interstitial O2 molecule in a-InZnO with In:Zn = 1:3, mean across sites adjacent to voids
functional: HISS
remark: a learned potential made the glass; not checked against measurements, and a related check on crystals missed
effective correlation energy U: 0.54 eV

N on O's site near the interface of SiO2 on Si3N4, 5.2 Å into the amorphous SiO2 from interface 2, at a site bonded to 2 Si
functional: HSE06 hybrid DFT
remark: one site in one model; not converged with the cell's size; this method missed its lab check
effective correlation energy U (charge 0): 1.94 eV

gallium vacancy near the interface of SiO2 with the two polar faces of Al0.25Ga0.75N, 3.2 Å deep in Al0.25Ga0.75N, measured from interface 1 (metal-polar (0001) face of Al0.25Ga0.75N against SiO2), 4 N neighbours
functional: r2SCAN meta-GGA
remark: one site in one model; the same calculation in HSE06 missed its lab check
effective correlation energy U (charge -1): 0.51 eV

V_C close to the interface between nitrided SiO2 and the polar faces of 4H-SiC, 0.8 Å into the 4H-SiC from interface 2, the C face, (000-1), of 4H-SiC against nitrided SiO2, at a site bonded to 1 O + 3 Si
functional: TASK
remark: one site in one model; the defect moves or rebonds away from this site; the same calculation in HSE06 missed its lab check
effective correlation energy U (charge +1): -0.14 eV

interstitial O near the interface of amorphous Al2O3 on amorphous InGaZn4O7, 6.7 Å into the amorphous InGaZn4O7 from interface 1, bonded to 2 O at charge +2, bonded to 1 Ga + 1 In + 2 Zn at charge -2
functional: r2SCAN meta-GGA
remark: one site in one model; the same calculation in HSE06 missed its lab check
effective correlation energy U (charge +1): 0.24 eV
effective correlation energy U (charge 0): 0.72 eV
effective correlation energy U (charge -1): -0.49 eV

interstitial H near the interface of pseudomorphic Si on Si0.75Ge0.25(001), 4.1 Å into the Si0.75Ge0.25 from interface 1, bonded to 2 Si at charge +1, bonded to 1 Si at charge -1
functional: TASK
remark: one site in one model; the same calculation in HSE06 missed its lab check
effective correlation energy U (charge 0): -0.29 eV

an O vacancy near the interface of amorphous Al2O3 on ZnO(11-20), 0.5 Å into the ZnO from interface 1, at a site bonded to 1 Al + 3 Zn
functional: r2SCAN meta-GGA
remark: one site in one model; the same calculation in HSE06 missed its lab check
effective correlation energy U (charge +1): -0.42 eV

one N atom replacing one O atom in amorphous In-Ga-Zn oxide (In:Ga:Zn atomic ratio 2:1:3), O site, pre-substitution d(O–Ga) = 1.86 Å, d(O–Zn) = 1.95 Å, d(O–Ga) = 1.95 Å
functional: HISS
remark: a learned potential made the glass; not checked against measurements, and a related check on crystals missed; a single hole may be bound too weakly; one site in one model
effective correlation energy U: -0.96 eV

interstitial Si near the interface of Si4O5N2 on Si(001), 1.2 Å into the Si from interface 1, bonded to 1 N + 1 O + 1 Si at charge +2, bonded to 1 N + 3 Si at charge 0
functional: HISS
remark: one site in one model; the same calculation in HSE06 missed its lab check
effective correlation energy U (charge +1): -0.23 eV

O interstitial in amorphous In-Ga-O (In:Ga = 1:2), site hosting a peroxide anion at net defect charge 0, cation–O distances 1.95 Å (Ga) and 2.18 Å (In) for one atom, 2.14 and 2.15 Å (both In) for the other
functional: HISS
remark: a learned potential made the glass; not checked against measurements, and a related check on crystals missed; a single hole may be bound too weakly; one site in one model; includes a lasting rearrangement of the glass
effective correlation energy U: -1.56 eV

a Ga vacancy near the interface of pseudomorphic Al0.25Ga0.75N on GaN(0001), 6.2 Å into the GaN from interface 1, the Ga face, (0001), of GaN against Al0.25Ga0.75N, at a site bonded to 4 N
functional: HISS
remark: one site in one model; the same calculation in HSE06 missed its lab check
effective correlation energy U (charge -1): 0.53 eV
effective correlation energy U (charge -2): 0.43 eV

interstitial O in the HfSiO4/Si(001) interface region, 0.5 Å inside the Si at interface 2, the lower (001) face against HfSiO4, bonds to 3 Si in the +2 charge state and to 2 Si in the -2 charge state
functional: HISS
remark: one site in one model; its rebonding leaves an atom further out short of a bond; not converged with the cell's size; its depth differs with its charge; the same calculation in HSE06 missed its lab check
effective correlation energy U (charge 0): 6.86 eV

Ga vacancy near the GaN(0001)/Al2SiO5 interface, d = 6.1 Å from interface 1 into GaN, (0001) Ga-face of GaN abutting Al2SiO5, NN: 4 N
functional: TASK
remark: one site in one model; the defect moves or rebonds away from this site; a broken-symmetry spin state; the same calculation in HSE06 missed its lab check
effective correlation energy U (charge +1): -0.49 eV

In substituting for Si near the a-SiO2/a-InGaZnO4 interface, at a depth of 5.5 Å in amorphous SiO2 from interface 1, 4-fold coordinated by O
functional: HISS
remark: one site in one model; involves a charge at which the stack's own anions bond to each other; the same calculation in HSE06 missed its lab check
effective correlation energy U (charge 0): 0.14 eV

In vacancy near the interface of In0.5Ga0.5As strained in-plane to the InP(001) lattice, 2.2 Å from interface 1 on the In0.5Ga0.5As side, site with 4 As neighbors
functional: HISS
remark: one site in one model; the defect moves or rebonds away from this site; the same calculation in HSE06 missed its lab check
effective correlation energy U (charge +2): -0.59 eV

interstitial H near the interface of amorphous HfO2 on monolayer WSe2, 0.4 Å into the monolayer WSe2 from interface 2, bonded to 1 O at charge +1, bonded to 1 Hf at charge -1
functional: HSE06+D3(BJ)
remark: one site in one model; its depth differs with its charge; this method missed its lab check
effective correlation energy U (charge 0): -2.72 eV

an O vacancy near the interface of orthorhombic Hf0.5Zr0.5O2(100) on amorphous Al2O3, 2.1 Å into the orthorhombic Hf0.5Zr0.5O2 from interface 2, at a site bonded to 1 Hf + 2 Zr
functional: HSE06 hybrid DFT
remark: one site in one model; this method missed its lab check
effective correlation energy U (charge +1): 0.37 eV
effective correlation energy U (charge 0): 1.21 eV
effective correlation energy U (charge -1): -0.10 eV

oxygen vacancy near the interface of silicon (110) with SiO2, at a depth of 2.4 Å in amorphous SiO2 from interface 1, 2-fold coordinated by Si
functional: r2SCAN meta-GGA
remark: one site in one model; not converged with the cell's size; the same calculation in HSE06 missed its lab check
effective correlation energy U (charge +1): -2.63 eV

O_i near the a-Al2O3/a-InGaZnO4 interface, 0.9 Å deep in the amorphous Al2O3 measured from interface #2, number of bonds: 2 to O for charge +2 e, 3 to Al for charge -2 e
functional: HISS
remark: one site in one model; not converged with the cell's size; the same calculation in HSE06 missed its lab check
effective correlation energy U (charge -1): -0.90 eV

O monovacancy near the interface of Al2O3-capped, As-terminated In0.5Ga0.5As(001), 5.2 Å into amorphous Al2O3 from interface 1, the upper As-terminated In0.5Ga0.5As(001) face against Al2O3, site bonded to 3 Al
functional: r2SCAN meta-GGA
remark: one site in one model; not converged with the cell's size; a lower structure may be missing; the same calculation in HSE06 missed its lab check
effective correlation energy U (charge +1): -0.12 eV

interstitial O2 molecule in a-InGaO with In:Ga = 1:5, mean across sites adjacent to voids
functional: HSE06 hybrid DFT
remark: a learned potential made the glass; not checked against measurements, and a related check on crystals missed
effective correlation energy U: 0.37 eV

N substituting for O near the a-Al2O3/a-In3GaZn2O8 interface, a-In3GaZn2O8 side, 6.9 Å from interface 1, local coordination 1 Ga + 1 In + 2 Zn
functional: HSE06 hybrid DFT
remark: one site in one model; includes a wider rearrangement of the stack; not converged with the cell's size; this method missed its lab check
effective correlation energy U (charge +2): 0.09 eV
effective correlation energy U (charge +1): 0.22 eV
effective correlation energy U (charge 0): -1.14 eV

interstitial H in the GeO2/Ge(111) interface region, site in a-GeO2 at 1.5 Å from interface no. 1, coordinated by 1 O in the +1 state and by 1 O in the -1 state
functional: HSE06 hybrid DFT
remark: one site in one model; the H stays a proton, with its electrons on the stack's own atoms; this method missed its lab check
effective correlation energy U (charge 0): 0.07 eV

interstitial O in amorphous Ga-Zn oxide (Ga:Zn = 1:2), at a site where it rests at charge 0 as a peroxide ion, with O bonded to Zn at 1.96 Å, Ga at 1.98 Å, and O bonded to Ga at 1.89 Å, Zn at 2.08 Å
functional: r2SCAN meta-GGA
remark: a learned potential made the glass; not checked against measurements, and a related check on crystals missed; a single hole may be bound too weakly; one site in one model; the holes would rather be in the valence band
effective correlation energy U: 0.75 eV

interstitial O near the interface of non-crystalline Al2O3 on β-Ga2O3(-201), 0.7 Å into the β-Ga2O3 from interface 1, bonded to 1 Al + 1 Ga + 1 O at charge +1, bonded to 3 Al at charge -2
functional: TASK
remark: one site in one model; the defect moves or rebonds away from this site; its depth differs with its charge; the same calculation in HSE06 missed its lab check
effective correlation energy U (charge 0): 1.69 eV
effective correlation energy U (charge -1): 0.03 eV

oxygen vacancy near the a-La2O3/a-HfO2 interface, at a depth of 0.4 Å in amorphous HfO2 from interface 2, with 3 Hf and 1 La nearest neighbors
functional: HSE06 hybrid DFT
remark: one site in one model; not converged with the cell's size; a lower structure may be missing; this method missed its lab check
effective correlation energy U (charge +1): -0.30 eV

N substituting for O near the a-HfO2/a-InGaZn4O7 interface, a-InGaZn4O7 side, 0.8 Å from interface 2, local coordination 1 Hf + 1 In + 2 Zn
functional: TASK
remark: one site in one model; includes a wider rearrangement of the stack; the same calculation in HSE06 missed its lab check
effective correlation energy U (charge 0): -0.17 eV

Al vacancy near the Si3N4/Al0.25Ga0.75N interface, polar faces of Al0.25Ga0.75N, 5.8 Å deep in Al0.25Ga0.75N, measured from interface 1 (metal-polar (0001) face of Al0.25Ga0.75N against Si3N4), 4 N neighbours
functional: HISS
remark: one site in one model; a broken-symmetry spin state; the same calculation in HSE06 missed its lab check
effective correlation energy U (charge 0): 0.37 eV

a Ga vacancy near the interface of pseudomorphic Al0.5Ga0.5N on GaN(0001), 6.2 Å into the GaN from interface 1, the Ga face, (0001), of GaN against Al0.5Ga0.5N, at a site bonded to 4 N
functional: r2SCAN meta-GGA
remark: one site in one model; the defect moves or rebonds away from this site; the same calculation in HSE06 missed its lab check
effective correlation energy U (charge +3): 0.73 eV

interstitial O in the Si2N2O/Si(001) interface region, 1.8 Å into Si, measured from interface 2, 2 Si bonds (q = 0), 2 Si bonds (q = -2)
functional: r2SCAN meta-GGA
remark: one site in one model; the same calculation in HSE06 missed its lab check
effective correlation energy U (charge -1): -2.78 eV

C vacancy near the interface of an Al2O3 layer on 4H-SiC(0001), in 4H-SiC, 1.4 Å from Si-face Al2O3/4H-SiC(0001) interface 1, site coordinated by 4 Si
functional: HSE06 hybrid DFT
remark: one site in one model; the defect moves or rebonds away from this site; not converged with the cell's size; this method missed its lab check
effective correlation energy U (charge +3): -0.13 eV
effective correlation energy U (charge +2): 1.92 eV

Si monovacancy in the vicinity of the Si0.75Ge0.25(001)/SiO2 interface with Si0.75Ge0.25 biaxially strained to the Si lattice parameter, Si0.75Ge0.25 side of interface 1, d = 5.0 Å, NN = 1 Ge + 3 Si
functional: r2SCAN meta-GGA
remark: one site in one model; a nearby site is lower; a lower state of another sort isn't counted; not converged with the cell's size; the same calculation in HSE06 missed its lab check
effective correlation energy U (charge +1): 0.40 eV
effective correlation energy U (charge 0): 0.23 eV
effective correlation energy U (charge -1): 0.45 eV